Simulation summary

crystal  method  remark  result
(307)[010] symmetric tilt boundary of C11b-MoSi₂  RPBE  not checked against measurements  grain boundary energy 1.529 J/m^2
[12̄10](101̄8) STGB of hcp Ru  RPBE  the same calculation in r2SCAN missed its lab check  grain boundary energy 1.571 J/m^2
Σ39 (111) twist grain boundary in diamond-cubic Si  hybrid DFT (HSE06)  not checked against measurements  grain boundary energy 0.613 J/m^2
Σ83 (119)[1-10] symmetric tilt grain boundary in fcc Al  DFT (r2SCAN)  this method missed its lab check  grain boundary energy 0.595 J/m^2; V_exc per unit area 0.29 Å
the (31-44) twin boundary in WC-type TaN  DFT-PBEsol  not checked against measurements; a lower structure may exist  grain boundary energy 3.316 J/m^2
the asymmetric 66° grain boundary (3 -2 5)/(-4 -1 5) in MnP-type NiSi  DFT (r2SCAN)  not checked against measurements; a lower structure may exist; may depend on the cell's size  grain boundary energy 1.07 J/m^2
Σ41 (540)[001] symmetric tilt grain boundary in bcc W  DFT-PBEsol  the same calculation in r2SCAN missed its lab check  grain boundary energy 1.854 J/m^2
asymmetric 43.2° grain boundary (5 -8 4)/(-10 -2 1) (Σ35) in fluorite NiSi2  DFT (r2SCAN)  not checked against measurements  grain boundary energy 1.11 J/m^2
Σ55 (756)[11-2] symmetric tilt grain boundary in bcc Nb  RPBE  the same calculation in r2SCAN missed its lab check  grain boundary energy 1.182 J/m^2
(203)[010] symmetric tilt grain boundary in C11b WSi₂  DFT (r2SCAN)  not checked against measurements; a lower structure may exist  grain boundary energy 2.133 J/m^2; V_exc per unit area 0.28 Å
the Σ41 (910)[001] symmetric tilt grain boundary in bcc Ta  DFT (r2SCAN)  this method missed its lab check; a lower structure may exist  grain boundary energy 1.036 J/m^2; V_exc per unit area 0.14 Å
Σ11 (113)[1-10] symmetric tilt grain boundary in rock-salt TaC  DFT (r2SCAN)  not checked against measurements  grain boundary energy 1.977 J/m^2; V_exc per unit area 0.10 Å
(10-14)[1-210] symmetric tilt grain boundary in AlB2-type TiB2  RPBE  not checked against measurements  grain boundary energy 2.771 J/m^2
the (33-62) twin boundary in WC-type WC  DFT (r2SCAN)  not checked against measurements  grain boundary energy 4.068 J/m^2; grain boundary expansion (excess volume per unit area) 0.29 Å
the asymmetric 61.9° grain boundary (1 -5 5)/(-7 -1 1) (Σ17) in fluorite CoSi2  DFT (r2SCAN)  not checked against measurements; may depend on the cell's size  grain boundary energy 1.13 J/m^2
the asymmetric 78.6° tilt grain boundary about [110], (0 0 1)/(-7 7 2) in CsCl-type NiAl  RPBE  not checked against measurements  grain boundary energy 0.96 J/m^2